Within r2SCAN + Landauer transport, the Σ51 (117)[1-10] symmetric tilt grain boundary in fcc Al (remark: this method missed its lab check) is found to have an area-specific resistance of 0.313 fΩ m², an average reflection probability R of 31.3 % and a Landauer–Büttiker conductance per unit area of 1.001 ×10¹⁵ S/m².
Within PBEsol + Landauer transport, fluorine as an impurity at the asymmetrical 52.2° (3 -4 0)//(2 -11 10) boundary (Σ = 75) in b.c.c. molybdenum (putative ground state, 5.37 solutes/nm²) (remark: the same calculation in r2SCAN missed its lab check on pure metals' clean boundaries; the solute changed the boundary's structure; a lower structure may exist) is found to have an excess specific resistance relative to the clean boundary of 0.255 fΩ m², an area-specific resistance of 1.16 fΩ m², a mean electron reflectance with the (3 -4 0) grain as the incident side of 58.8 %, a mean electron reflectance with the (2 -11 10) grain as the incident side of 58.2 % and a Landauer–Büttiker conductance per unit area of 0.5041 ×10¹⁵ S/m².